When FeAu3As (space group I4/mmm) is calculated with r2SCAN+rVV10, the maximum on-site magnetic moment is 2.55 μB, the spontaneous magnetization is 0.00 T, the abs(P(E_F)) is 0.00 % and the ferromagnetic stabilization energy relative to the lowest competing magnetic order is -165.1 meV per magnetic atom.
When ZnCrF4 (space group P3) is calculated with r2SCAN+U (remark: the magnetic order is undecided), the maximum on-site magnetic moment is 2.65 μB, the spontaneous magnetization is 0.17 T, the abs(P(E_F)) is 81 % and the ferromagnetic stabilization energy relative to the lowest competing magnetic order is -6 meV per magnetic atom.
When monoclinic NiScRhO5 (space group P2_1/c) is calculated with r2SCAN+U, the maximum on-site magnetic moment is 1.54 μB, the spontaneous magnetization is 0.00 T and the abs(P(E_F)) is 100 %.
When monoclinic Mg3Mn2N4 (space group P2/m) is calculated with DFT-r2SCAN, the maximum on-site magnetic moment is 3.10 μB, the spontaneous magnetization is 0.00 T, the abs(P(E_F)) is 0.00 % and the ferromagnetic stabilization energy relative to the lowest competing magnetic order is -204 meV per magnetic atom.